Computed values

According to LAK ΔSCF on r²SCAN geometries, a Zn atom (neighbours O at 1.97, 1.99 and 2.00 Å; H at 1.71 Å; nearest metal Ga at 3.06 Å; 1.71 Å from the defect) at interstitial H (charge -1; as H on metal; nearest metals Zn at 1.7 Å, In at 1.8 Å, In at 2.6 Å, In at 3.3 Å and Ga at 3.7 Å) in amorphous In-Ga-Zn oxide (In:Ga:Zn = 3:2:1) (remark: not checked against measurements; a learned potential made the glass; usually not the lowest form at this charge; without the cell's charged background, about 0.2 eV higher per unit of positive charge) has an EB(Zn 2p) − ⟨EB(Zn 2p, defect-free film)⟩ of 0.24 eV.
According to DD-PBE0 on HSE06 geometries, vanadium (V, which isn't a vacancy) on Ga's site in β-Ga2O3 in C2/m (charge +1, spin 1/2, on the Ga site with 6 O at a mean 2.00 Å, about Cs symmetry, nucleus: Ga with 6 O at 1.92 to 2.15 Å, 3.15 Å from the atom with the most spin, mean of 2 alike) has a ⁶⁹Ga nuclear quadrupole coupling eQV_zz/h of 12.5 MHz and a ∫(ρ↑ − ρ↓) dV over the atom's Voronoi cell of 0.000 electrons.
According to r2SCAN meta-GGA, the complex formed by a vanadium-for-Si substitution and a F-for-C substitution in 4H-SiC in P6₃mc, #186 (4H polytype, charge +2, C1 symmetry, atom: the defect's F, with 2 Si and 1 V as neighbours) has a largest eigenvalue of the on-site force-constant matrix (all other atoms held fixed) of 10.3 eV/Å², a middle eigenvalue of the on-site force-constant matrix with all other atoms held fixed of 3.94 eV/Å² and a lowest eigenvalue of the single-atom Hessian (all other atoms frozen) of 2.71 eV/Å².
At the HSE06 on r²SCAN+rVV10 geometries level, a bilayer of GaSe-type GaInSe2 (Se-In-Ga-Se from the bottom) on SnSe2 in AbC AbbA stacking (stacking written from the bottom layer up, anion sites capitalized, lattice mismatch fully accommodated by strain) (remark: not checked against measurements) shows a VB maximum position w.r.t. the vacuum above the slab (at 0.25 of the Γ→K segment) of -6.146 eV, a proportion of the valence-band-edge state localised in layer 1 from the bottom of 24 %, a proportion of the valence-band-edge state localised in layer 2 from the bottom of 76 %, an E_CBM(M) − E_vac (top side) of -4.804 eV, a CBM weight on layer 1 from the bottom of 97 % and a CBM weight on layer 2 from the bottom of 3 %.
According to r2SCAN meta-GGA, a Ga vacancy near the interface of a SiO₂ layer on a GaN(11̄00) substrate (at a depth of 0.6 Å in the GaN from interface 2, with 3 N + 1 O as nearest neighbors) (remark: one site in one model; a metastable level in HSE06; includes a wider rearrangement of the stack; the carrier is trapped on other atoms nearby; not converged with the cell's size; the same calculation in HSE06 missed its lab check) has a thermodynamic charge transition level ε(+3/+2) referenced to the GaN valence band maximum of 0.46 eV and a thermodynamic charge transition level ε(+2/+1) referenced to the GaN valence band maximum of 0.08 eV.
According to RPBE on r²SCAN geometries, an Au-for-Zr substitution in ZrB₂ in P6/mmm, #191 (remark: not checked against measurements; may not be converged with the cell's size) has a defect formation energy of dissolved Au, chemical potentials fixed by bulk Au and bulk Zr of 6.37 eV.
At the r2SCAN meta-GGA level, nickel interstitial in amorphous Al₂SiO₅ (total charge +1, sample mean over the set of cells) (remark: not checked against measurements; a learned potential made the glass) shows a ΔE‡ for 10 Å migration from the lowest-energy site of 1.44 eV.
According to r²SCAN ΔSCF on r²SCAN+rVV10 geometries, a Cl atom (in Cl2Zr; bonded to Zr) of reacted ZrCl4 (split into Cl2Zr (on N and Si) and 2 × Cl (on Si)) on bare β-Si₃N₄ (101̄0) surface (0.76 nm⁻² coverage) (remark: not checked against measurements; other products may be lower) has a Cl 2p3/2 binding energy shift relative to Cl bonded to Zr in gas-phase ZrCl₄ of -0.99 eV, an initial-state contribution to the Cl 2p3/2 core-level shift relative to Cl bonded to Zr in gas-phase ZrCl₄ of 0.22 eV and a final-state contribution to the Cl 2p3/2 core-level shift relative to Cl bonded to Zr in gas-phase ZrCl₄ of -1.21 eV.